Relaxed structures from a DFT study of these cases:
- an O vacancy with added H near the interface of amorphous Al2O3 on amorphous InGaZnO4
- an O vacancy near the interface of amorphous Al2O3 on amorphous InGaZnO4

They can include metastable forms and reference structures, such as a clean host or a free molecule. Learned potentials proposed many of the starting structures, and made any amorphous part.

A periodic cell (Al52Ga20In20O157Zn20), relaxed in r2SCAN:
269
Lattice="11 0 0 0 11 0 0 0 25.6374" pbc="T T T"
Ga 8.343 3.872 0.012
O 9.815 5.072 0.062
In 2.549 3.905 0.392
O 7.548 9.417 0.365
O 5.729 7.069 0.482
In 9.542 8.789 0.504
O 1.369 7.76 0.598
Zn 3.608 0.5 0.721
O 10.826 10.396 0.721
In 3.652 7.516 1.037
Zn 6.974 0.083 1.064
O 5.804 3.262 1.115
Ga 5.662 5.237 1.055
In 0.139 6.249 1.247
O 3.811 5.372 1.287
Zn 1.362 9.543 1.429
O 3.251 9.711 1.52
O 3.158 2.209 1.633
Zn 10.635 3.331 1.551
O 0.15 1.521 1.772
O 8.714 3.708 1.877
O 1.044 4.547 2.088
O 5.452 0.333 2.333
Ga 5.495 2.169 2.511
O 9.566 7.162 2.5
O 8.439 10.996 2.452
Ga 10.239 0.276 2.77
O 6.415 5.581 2.827
Zn 8.439 5.519 3.02
O 4.345 7.729 3.042
O 0.221 9.686 3.31
Ga 2.669 2.055 3.39
O 1.096 6.816 3.442
In 4.144 9.919 3.471
Zn 8.683 2.71 3.59
O 6.89 2.123 3.775
O 4.416 2.782 3.906
Ga 1.405 4.959 3.895
Ga 10.629 7.932 3.853
Zn 4.987 4.757 3.961
O 2.715 0.38 4.084
Zn 2.89 7.178 4.223
In 7.309 10.982 4.238
O 1.537 3.101 4.334
In 6.061 7.397 4.284
O 9.988 1.382 4.374
O 9.35 4.36 4.444
O 3.205 5.272 4.531
O 5.925 9.466 4.475
Zn 1.384 10.145 4.871
O 7.901 6.894 5.056
O 2.864 8.883 5.065
Ga 5.654 2.466 5.439
Zn 10.915 3.153 5.511
O 6.127 4.279 5.533
O 8.691 10.05 5.53
O 10.618 8.098 5.649
O 0.855 5.041 5.796
O 6.627 1.016 6.003
In 8.217 5.011 6.033
O 5.026 6.896 6.091
In 2.727 4.047 6.317
In 9.757 0.593 6.394
O 4.094 2.328 6.55
In 8.67 8.249 6.622
Zn 0.275 6.596 6.724
O 0.799 10.758 6.659
In 3.825 8.36 6.877
Zn 2.649 0.962 7.016
O 9.671 2.663 6.983
O 1.407 2.567 7.091
O 4.121 10.447 7.257
Zn 5.569 5.445 7.354
O 9.408 6.321 7.417
O 1.712 7.748 7.582
In 6.343 10.847 7.664
O 7.357 4.463 7.842
O 7.03 8.844 7.831
Ga 0.8 9.361 7.886
O 3.936 4.522 7.964
O 8.437 0.438 8.104
In 8.045 2.557 8.465
Ga 4.37 2.736 8.496
O 6.035 1.89 8.642
O 10.095 9.051 8.582
In 0.225 3.051 8.748
Zn 8.521 5.513 9.044
O 4.141 8.379 8.999
O 3.261 1.212 9.075
O 5.86 6.155 9.249
Ga 3.834 10.285 9.158
O 1.92 9.816 9.341
O 10.918 1.145 9.562
O 9.411 3.792 9.606
Zn 2.259 7.647 9.554
In 6.242 8.176 9.65
O 5.633 10.424 9.81
In 9.335 10.911 9.929
O 1.695 3.893 9.96
Zn 1.615 0.555 10.143
Ga 9.976 7.894 10.095
O 8.308 7.065 10.222
O 4.534 3.435 10.332
O 0.495 6.943 10.341
Ga 4.684 5.297 10.351
Zn 6.076 1.307 10.544
O 8.042 1.475 10.576
O 3.2 6.447 10.757
Ga 2.882 3.007 11.144
O 9.779 9.37 11.264
In 1.255 5.354 11.539
O 2.203 1.41 11.726
In 9.197 2.821 11.655
O 5.896 8.497 11.942
O 3.383 9.369 11.861
O 5.446 5.934 12.014
Zn 7.537 6.258 11.953
Ga 4.223 7.523 11.987
O 10.963 3.703 12.124
O 5.238 1.239 12.252
O 8.15 4.511 12.38
Zn 5.02 10.342 12.355
O 2.877 4.256 12.472
O 10.175 1.143 12.809
Ga 1 1.301 13.105
Ga 9.821 8.909 13.053
O 8.316 7.736 13.184
Zn 4.363 4.892 13.435
O 0.581 8.267 13.413
Ga 2.307 9.138 13.359
O 3.287 7.347 13.533
O 0.645 5.579 13.627
Ga 5.953 2.041 13.706
Ga 6.71 8.435 13.746
O 7.809 2.188 13.812
Al 0.023 3.981 13.865
O 5.896 3.85 14.015
Al 7.793 4.054 14.047
O 1.551 10.775 13.972
O 6.281 10.19 14.056
O 1.067 2.648 14.34
O 9.52 9.918 14.537
Al 0.709 6.951 14.629
In 9.332 1.048 14.791
O 9.521 3.87 14.829
O 7.504 5.566 15.024
O 3.111 9.217 15.145
O 5.776 7.603 15.213
Al 3.679 7.495 15.345
O 5.354 1.439 15.395
O 4.174 5.685 15.369
O 10.252 7.208 15.57
Al 1.96 10.434 15.717
Al 6.228 10.916 15.667
Al 5.877 5.661 15.828
O 2.012 6.738 15.753
O 3.105 3.395 15.895
Al 8.696 6.456 16.032
Al 9.867 8.952 15.981
Al 1.417 2.533 16.115
O 7.877 0.253 16.238
Al 2.537 5.053 16.166
O 8.247 8.22 16.339
O 2.24 1.007 16.361
O 10.574 1.881 16.396
O 0.455 9.671 16.425
Al 4.625 2.727 16.451
O 0.747 4.255 16.45
Al 9.88 3.558 16.678
O 5.786 4.069 16.793
O 5.564 9.739 16.788
Al 6.565 8.213 16.908
O 8.124 2.752 17.198
O 8.951 5.111 17.19
O 4.01 7.651 17.325
O 6.7 6.381 17.35
Al 7.337 4.253 17.613
O 2.742 10.148 17.713
Al 7.962 1.109 17.79
O 2.654 5.223 17.944
Al 4.226 9.311 17.85
O 4.309 1.875 17.952
Al 1.001 9.572 18.144
Al 2.641 1.03 18.205
O 1.569 2.554 18.203
Al 2.815 6.886 18.419
Al 1.147 4.339 18.49
O 1.42 7.917 18.539
O 10.289 3.465 18.572
O 6.536 0.503 18.667
O 6.854 8.499 18.68
O 10.257 9.076 18.688
O 9.386 0.812 18.796
Al 10.939 1.809 18.813
O 0.09 5.733 18.793
O 0.902 0.211 18.908
Al 7.254 6.785 19.104
Al 9.478 5.023 19.233
O 7.529 4.641 19.328
Al 10.746 7.399 19.26
O 8.972 6.801 19.392
Al 5.12 1.421 19.48
O 4.644 9.299 19.609
Al 9.561 10.315 19.73
Al 6.461 9.921 19.778
O 3.381 0.802 19.946
O 3.44 6.809 20.095
O 5.948 6.315 20.21
O 5.967 2.727 20.43
O 1.764 4.444 20.451
O 8.051 10.213 20.534
O 0.492 1.918 20.606
Al 6.138 4.559 20.696
Al 1.06 0.19 20.79
Al 4.966 7.722 20.758
O 2.086 9.708 20.779
O 5.598 0.248 20.91
O 0.315 7.32 20.947
O 9.797 4.733 21.019
Al 3.814 10.34 21.04
Al 2.997 5.508 21.185
O 10.519 10.361 21.167
O 6.367 8.694 21.416
Al 1.345 3.083 21.554
O 4.382 4.475 21.587
Al 1.749 8.195 21.703
Al 6.583 1.551 21.761
Al 0.187 5.71 21.818
O 3.787 8.52 21.947
O 8.271 2.121 22.026
Al 8.769 3.846 22.121
Al 7.675 9.615 22.145
O 7.222 4.735 22.176
O 2.05 6.443 22.434
O 2.713 2.411 22.516
O 1.165 0.284 22.602
O 0.621 4.137 22.717
Al 4.199 3.279 22.882
O 3.946 10.971 22.896
O 7.091 0.094 23.047
O 5.25 6.52 23.029
O 9.158 9.102 23.007
Al 10.755 10.181 22.957
O 5.678 2.322 23.115
O 10.325 6.185 23.327
O 0.873 8.638 23.321
Al 2.52 0.858 23.434
Al 6.677 5.742 23.539
Al 4.451 7.962 23.463
Al 8.715 1.66 23.751
O 9.306 3.495 23.808
Al 9.377 7.529 23.806
Al 5.466 10.865 23.821
O 10.089 0.601 24.135
O 7.67 7.131 24.089
O 5.558 9.13 24.21
Al 10.92 4.43 24.342
Al 1.597 7.184 24.323
O 4.126 3.466 24.635
O 3.244 7.693 24.628
Al 5.781 2.613 25.02
O 6.73 4.679 25.001
O 1.32 5.497 25
O 2.059 0.684 25.105
O 7.645 2.099 25.147
Al 6.676 8.174 25.201
O 5.311 0.815 25.305
O 0.551 2.94 25.317
Al 0.347 1.06 25.594

A periodic cell (Al52Ga20In20O157Zn20, charge +1, net moment 1 μB), relaxed in r2SCAN:
269
Lattice="11 0 0 0 11 0 0 0 25.6374" pbc="T T T"
Ga 8.308 3.799 0.14
O 7.688 9.341 0.175
O 0.187 10.156 0.31
In 2.575 3.858 0.428
O 5.877 7.062 0.629
Zn 3.715 0.477 0.798
O 5.808 3.17 1.12
Ga 5.731 5.167 1.097
In 3.857 7.457 1.097
In 9.569 9.115 1.084
Zn 6.895 10.806 1.092
O 3.866 5.349 1.236
In 0.001 6.155 1.168
O 3.293 9.518 1.33
O 10.801 1.33 1.591
O 3.055 2.145 1.641
Zn 10.635 3.208 1.557
O 8.743 3.799 1.964
O 0.999 4.476 2.037
O 5.352 0.224 2.201
O 8.598 10.528 2.416
Ga 5.664 2.035 2.511
O 9.585 7.255 2.466
O 6.43 5.506 2.864
Ga 10.257 0.286 2.989
O 4.359 7.659 3.108
Zn 8.437 5.614 3.174
O 1.148 6.795 3.232
Ga 2.769 2.007 3.439
O 0.167 9.704 3.374
In 4.089 9.813 3.419
O 7.178 1.747 3.477
Zn 8.691 2.805 3.681
Ga 1.434 4.903 3.817
Ga 10.738 7.923 3.834
O 4.568 2.63 3.894
Zn 5.066 4.657 4.013
O 2.748 0.306 4.056
Zn 2.882 7.093 4.247
O 1.57 3.051 4.308
In 7.398 10.82 4.286
O 9.994 1.41 4.441
In 6.062 7.339 4.358
O 5.925 9.411 4.401
O 9.429 4.387 4.493
O 3.252 5.186 4.456
Zn 1.4 10.111 4.879
O 7.93 6.804 5.046
O 2.842 8.804 5.065
O 6.257 4.081 5.48
Ga 5.555 2.374 5.571
Zn 10.95 3.189 5.559
O 10.654 8.019 5.626
O 8.775 10.041 5.614
O 0.908 5.088 5.701
O 6.583 0.941 5.935
In 8.263 4.927 6.112
O 5.007 6.828 6.137
In 2.714 4.086 6.326
In 9.785 0.631 6.497
O 3.984 2.308 6.564
In 8.722 8.205 6.653
O 0.833 10.765 6.676
Zn 0.307 6.569 6.756
In 3.817 8.342 6.899
O 9.579 2.736 6.977
Zn 2.554 0.964 7.072
O 1.328 2.643 7.1
O 4.116 10.432 7.267
Zn 5.578 5.502 7.487
O 9.448 6.28 7.45
O 1.72 7.737 7.61
In 6.333 10.825 7.663
O 7.024 8.811 7.807
O 7.307 4.515 7.904
Ga 0.808 9.355 7.91
O 3.942 4.517 7.951
O 8.395 0.464 8.133
In 8.001 2.588 8.51
Ga 4.324 2.749 8.529
O 5.991 1.899 8.599
O 10.09 9.045 8.567
In 0.196 3.109 8.804
O 4.144 8.375 9.022
O 3.223 1.224 9.07
Zn 8.515 5.543 9.095
Ga 3.824 10.281 9.165
O 5.856 6.17 9.358
O 1.917 9.82 9.365
O 10.898 1.141 9.479
O 9.377 3.816 9.645
Zn 2.267 7.648 9.585
In 6.252 8.205 9.671
O 5.625 10.441 9.81
O 1.696 3.921 9.988
In 9.302 10.952 9.969
Zn 1.578 0.567 10.139
Ga 9.983 7.924 10.11
O 8.308 7.107 10.248
O 4.526 3.442 10.357
O 0.498 6.967 10.37
Zn 6.041 1.32 10.531
Ga 4.689 5.304 10.458
O 8.004 1.524 10.591
O 3.198 6.46 10.807
Ga 2.87 3.022 11.172
O 9.791 9.403 11.277
In 1.258 5.385 11.571
O 2.168 1.428 11.717
In 9.149 2.866 11.698
O 3.386 9.396 11.869
Zn 7.531 6.31 11.978
Ga 4.221 7.555 12.021
O 5.897 8.522 11.977
O 10.928 3.752 12.141
O 5.436 5.963 12.099
O 5.225 1.26 12.255
O 8.12 4.561 12.413
Zn 5.02 10.365 12.375
O 2.877 4.266 12.5
O 10.152 1.165 12.794
Ga 0.972 1.332 13.098
Ga 9.821 8.939 13.067
O 8.32 7.765 13.219
O 0.578 8.299 13.426
Ga 2.3 9.173 13.358
Zn 4.35 4.903 13.484
O 3.266 7.392 13.559
Ga 5.958 2.057 13.699
O 0.671 5.604 13.667
O 7.816 2.228 13.81
Ga 6.712 8.47 13.772
Al 0 4.023 13.879
O 1.536 10.811 13.962
O 5.883 3.857 14.053
Al 7.766 4.096 14.077
O 6.288 10.225 14.077
O 1.027 2.673 14.342
Al 0.719 6.994 14.647
O 9.511 9.948 14.552
In 9.329 1.071 14.789
O 9.502 3.927 14.853
O 7.487 5.606 15.063
O 5.774 7.647 15.249
O 3.116 9.274 15.153
O 5.356 1.469 15.392
O 4.166 5.734 15.385
Al 3.675 7.551 15.358
O 10.259 7.249 15.587
Al 1.953 10.485 15.695
Al 6.231 10.954 15.684
O 2.012 6.792 15.789
O 3.095 3.436 15.873
Al 5.863 5.729 15.863
Al 8.708 6.494 16.033
Al 9.865 8.99 16.001
Al 1.405 2.573 16.105
O 7.881 0.303 16.247
Al 2.542 5.096 16.159
O 2.231 1.051 16.354
O 10.556 1.919 16.41
Al 4.631 2.78 16.416
O 8.248 8.247 16.373
O 0.458 9.725 16.416
O 0.741 4.295 16.458
Al 9.848 3.59 16.686
O 5.768 4.125 16.807
O 5.579 9.785 16.823
Al 6.566 8.248 16.942
O 8.107 2.816 17.222
O 8.942 5.165 17.22
O 4.015 7.704 17.334
O 6.674 6.418 17.405
Al 7.312 4.324 17.629
O 2.755 10.21 17.733
Al 7.975 1.163 17.792
O 4.323 1.927 17.919
O 2.649 5.256 17.944
Al 4.227 9.36 17.863
Al 1.005 9.628 18.125
Al 2.655 1.088 18.183
O 1.568 2.596 18.201
Al 1.116 4.381 18.427
Al 2.798 6.929 18.386
O 1.42 7.975 18.515
O 10.288 3.507 18.571
O 6.556 0.555 18.674
O 6.839 8.535 18.722
O 10.254 9.117 18.666
O 9.386 0.856 18.814
Al 10.942 1.847 18.808
O 0.082 5.781 18.772
O 0.9 0.247 18.917
Al 9.472 5.076 19.213
Al 7.25 6.825 19.156
Al 10.758 7.448 19.246
Al 5.143 1.504 19.443
O 7.512 4.709 19.354
O 8.978 6.85 19.431
O 4.643 9.355 19.644
Al 9.57 10.348 19.726
Al 6.479 9.982 19.786
O 3.399 0.907 19.921
O 3.428 6.872 20.067
O 5.946 6.38 20.302
O 5.951 2.787 20.438
O 1.724 4.514 20.465
O 8.071 10.203 20.549
O 0.499 1.953 20.605
Al 6.14 4.607 20.723
Al 1.062 0.222 20.79
Al 4.946 7.814 20.761
O 2.168 9.786 20.784
O 5.601 0.305 20.88
O 0.426 7.319 20.895
O 9.803 4.743 21.004
Al 3.85 10.486 20.986
Al 3.016 5.544 21.135
O 10.543 10.363 21.16
Al 1.39 3.093 21.539
O 6.342 8.733 21.487
O 4.401 4.564 21.621
Al 1.839 8.239 21.637
Al 0.245 5.66 21.695
Al 6.553 1.569 21.773
O 8.239 2.097 21.984
O 3.756 8.388 22.042
Al 8.758 3.822 22.062
O 7.225 4.756 22.211
Al 7.719 9.598 22.164
O 2.112 6.423 22.431
O 2.78 2.43 22.473
O 1.173 0.346 22.605
O 0.715 4.156 22.723
O 3.972 10.946 22.842
Al 4.224 3.343 22.904
O 7.046 0.041 23.044
Al 10.761 10.188 22.953
O 5.7 2.387 23.114
O 9.195 9.085 23.059
O 10.573 6.324 23.25
O 0.945 8.705 23.223
Al 2.579 0.885 23.381
O 5.17 6.435 23.525
Al 6.707 5.701 23.629
Al 4.223 7.853 23.636
Al 8.76 1.698 23.71
O 9.419 3.428 23.66
Al 5.456 10.743 23.815
Al 9.482 7.529 23.886
Al 1.264 6.963 23.986
O 10.086 0.601 24.093
O 7.771 7.069 24.109
Al 10.97 4.227 24.335
O 5.393 9.034 24.34
O 4.12 3.409 24.663
O 2.815 7.785 24.795
Al 5.794 2.544 25.008
O 2.177 0.54 25.058
O 7.686 2.125 25.104
O 6.77 4.661 25.089
O 1.287 5.502 25.089
Al 6.693 8.09 25.144
O 5.347 0.759 25.251
O 0.676 2.808 25.282
O 10.408 7.665 25.411
Al 0.359 0.935 25.52
Zn 1.9 9.491 25.524
O 9.826 4.86 25.612

A periodic cell (Al52Ga20In20O157Zn20, charge +2), relaxed in r2SCAN:
269
Lattice="11 0 0 0 11 0 0 0 25.6374" pbc="T T T"
Ga 8.318 3.79 0.131
O 7.678 9.345 0.177
O 0.197 10.156 0.349
In 2.579 3.861 0.429
O 5.899 7.061 0.649
Zn 3.707 0.475 0.798
Zn 6.859 10.833 1.024
O 5.803 3.171 1.131
Ga 5.736 5.165 1.101
In 3.877 7.462 1.088
In 9.553 9.126 1.079
O 3.871 5.354 1.241
In 0.002 6.161 1.173
O 3.295 9.515 1.334
Zn 10.633 3.215 1.547
O 10.802 1.339 1.603
O 3.052 2.146 1.644
O 8.735 3.804 1.969
O 0.99 4.481 2.051
O 5.356 0.224 2.208
O 8.605 10.529 2.423
Ga 5.667 2.033 2.517
O 9.585 7.247 2.479
O 6.426 5.508 2.88
Ga 10.262 0.283 2.991
O 4.362 7.655 3.107
Zn 8.438 5.598 3.166
O 1.146 6.799 3.24
Ga 2.772 2.003 3.44
O 0.168 9.704 3.39
In 4.096 9.809 3.412
O 7.177 1.749 3.491
Zn 8.697 2.797 3.677
Ga 1.434 4.902 3.822
Ga 10.735 7.924 3.837
O 4.568 2.625 3.899
Zn 5.062 4.646 4.016
O 2.756 0.301 4.053
Zn 2.885 7.091 4.241
O 1.58 3.048 4.32
In 6.062 7.331 4.349
In 7.399 10.813 4.273
O 9.999 1.403 4.45
O 5.931 9.401 4.396
O 9.422 4.38 4.501
O 3.25 5.185 4.456
Zn 1.41 10.111 4.878
O 7.923 6.803 5.053
O 2.848 8.8 5.061
O 6.254 4.072 5.484
Ga 5.557 2.361 5.574
Zn 10.945 3.178 5.561
O 10.645 8.011 5.628
O 8.766 10.038 5.619
O 0.905 5.082 5.701
O 6.586 0.928 5.934
In 8.253 4.926 6.111
O 5.008 6.823 6.13
In 2.709 4.064 6.314
In 9.779 0.621 6.505
O 3.982 2.292 6.56
In 8.723 8.201 6.66
O 0.829 10.758 6.67
Zn 0.305 6.565 6.754
In 3.821 8.337 6.893
O 9.575 2.719 6.976
Zn 2.552 0.957 7.079
O 1.32 2.634 7.101
O 4.116 10.423 7.256
O 9.444 6.27 7.445
Zn 5.57 5.498 7.491
O 1.722 7.733 7.597
In 6.341 10.814 7.66
O 7.022 8.796 7.803
O 3.936 4.507 7.929
O 7.307 4.512 7.902
Ga 0.807 9.349 7.904
O 8.4 0.452 8.145
In 8 2.583 8.512
Ga 4.325 2.745 8.525
O 10.09 9.031 8.546
O 5.994 1.896 8.593
In 0.199 3.095 8.814
O 4.145 8.369 9.011
O 3.229 1.211 9.064
Zn 8.516 5.535 9.098
Ga 3.83 10.273 9.156
O 10.917 1.112 9.44
O 5.845 6.163 9.355
O 1.919 9.81 9.354
O 9.38 3.807 9.638
Zn 2.265 7.645 9.577
In 6.248 8.196 9.672
O 5.64 10.432 9.783
O 1.695 3.922 9.981
In 9.311 10.971 9.991
Zn 1.59 0.551 10.145
Ga 9.978 7.923 10.098
O 8.303 7.108 10.233
O 4.52 3.443 10.345
O 0.49 6.961 10.348
Zn 6.039 1.306 10.526
Ga 4.684 5.303 10.472
O 8.002 1.53 10.586
O 3.194 6.466 10.803
Ga 2.869 3.024 11.171
O 9.783 9.402 11.261
In 1.254 5.389 11.567
O 2.162 1.431 11.71
In 9.135 2.87 11.716
O 3.384 9.406 11.863
Zn 7.525 6.322 11.982
Ga 4.218 7.562 12.02
O 5.896 8.527 11.962
O 10.92 3.757 12.133
O 5.431 5.97 12.1
O 5.226 1.261 12.245
O 8.113 4.573 12.403
Zn 5.007 10.369 12.405
O 2.885 4.277 12.485
O 10.15 1.156 12.768
Ga 0.968 1.333 13.095
Ga 9.82 8.945 13.06
O 8.315 7.778 13.202
O 0.575 8.301 13.409
Ga 2.297 9.179 13.356
Zn 4.345 4.908 13.495
O 3.263 7.4 13.554
Ga 5.96 2.063 13.69
O 0.672 5.609 13.655
O 7.821 2.236 13.783
Ga 6.711 8.474 13.773
Al 10.997 4.031 13.874
O 5.884 3.861 14.041
O 1.53 10.814 13.959
Al 7.761 4.11 14.071
O 6.277 10.229 14.072
O 1.025 2.679 14.329
O 9.509 9.954 14.543
Al 0.715 6.999 14.638
In 9.325 1.075 14.78
O 9.496 3.936 14.843
O 7.482 5.62 15.055
O 3.115 9.282 15.147
O 5.773 7.657 15.246
O 5.356 1.477 15.382
O 4.166 5.743 15.382
Al 3.672 7.559 15.359
O 10.253 7.255 15.572
Al 1.951 10.49 15.697
Al 6.224 10.96 15.682
O 2.008 6.796 15.781
O 3.093 3.444 15.864
Al 5.863 5.742 15.867
Al 8.706 6.5 16.033
Al 9.864 8.996 15.995
Al 1.401 2.577 16.095
O 7.877 0.31 16.239
Al 2.539 5.103 16.157
O 2.229 1.059 16.349
O 10.55 1.925 16.388
Al 4.63 2.788 16.411
O 8.248 8.255 16.369
O 0.455 9.728 16.414
O 0.737 4.298 16.451
Al 9.842 3.593 16.681
O 5.769 4.133 16.8
O 5.577 9.791 16.824
Al 6.569 8.258 16.945
O 8.106 2.818 17.216
O 8.94 5.169 17.215
O 4.011 7.71 17.332
O 6.675 6.429 17.405
Al 7.312 4.326 17.628
O 2.752 10.216 17.728
Al 7.977 1.167 17.787
O 4.325 1.934 17.913
O 2.643 5.26 17.941
Al 4.223 9.365 17.864
Al 1.002 9.63 18.124
Al 2.656 1.095 18.179
O 1.564 2.599 18.2
Al 1.109 4.383 18.416
Al 2.798 6.932 18.389
O 1.421 7.98 18.522
O 10.285 3.509 18.568
O 6.558 0.562 18.674
O 6.841 8.542 18.725
O 10.254 9.118 18.669
O 9.387 0.859 18.811
Al 10.943 1.852 18.82
O 0.081 5.782 18.78
O 0.9 0.249 18.922
Al 9.47 5.077 19.219
Al 7.253 6.832 19.158
Al 10.759 7.451 19.254
Al 5.145 1.512 19.439
O 7.512 4.712 19.353
O 8.979 6.852 19.439
O 4.644 9.361 19.646
Al 9.571 10.351 19.726
Al 6.481 9.991 19.785
O 3.404 0.915 19.916
O 3.432 6.873 20.067
O 5.952 6.386 20.309
O 5.954 2.792 20.442
O 1.722 4.521 20.481
O 0.5 1.955 20.611
O 8.072 10.207 20.552
Al 6.147 4.612 20.724
Al 1.06 0.222 20.793
Al 4.949 7.82 20.759
O 2.174 9.793 20.796
O 5.605 0.311 20.885
O 0.431 7.32 20.905
O 9.804 4.741 21.014
Al 3.854 10.498 20.982
Al 3.024 5.545 21.136
O 10.543 10.361 21.163
Al 1.392 3.094 21.545
O 6.339 8.739 21.5
O 4.408 4.57 21.632
Al 1.846 8.241 21.64
Al 0.252 5.655 21.696
Al 6.556 1.577 21.77
O 8.245 2.095 21.994
O 3.758 8.379 22.046
Al 8.764 3.818 22.077
O 7.229 4.752 22.218
Al 7.724 9.598 22.164
O 2.121 6.418 22.439
O 2.783 2.43 22.48
O 1.167 0.348 22.612
O 0.708 4.147 22.734
O 3.974 10.947 22.846
Al 4.228 3.342 22.907
Al 10.762 10.187 22.952
O 7.061 0.042 23.057
O 5.704 2.382 23.123
O 9.199 9.082 23.065
O 0.952 8.704 23.24
O 10.586 6.319 23.265
Al 2.578 0.884 23.382
Al 6.713 5.696 23.634
O 5.179 6.437 23.563
Al 4.228 7.853 23.637
Al 8.748 1.677 23.719
O 9.404 3.423 23.69
Al 5.46 10.741 23.809
Al 9.489 7.527 23.889
Al 1.279 6.952 23.984
O 10.086 0.592 24.113
O 7.78 7.061 24.117
Al 10.971 4.224 24.342
O 5.392 9.036 24.351
O 4.123 3.404 24.669
O 2.822 7.782 24.805
Al 5.796 2.547 25.014
O 2.178 0.533 25.062
O 7.684 2.106 25.127
O 6.774 4.65 25.096
O 1.293 5.506 25.106
Al 6.695 8.082 25.14
O 5.358 0.75 25.262
O 0.683 2.808 25.294
O 10.389 7.667 25.432
Al 0.361 0.931 25.531
Zn 1.897 9.485 25.507
O 9.838 4.853 25.632
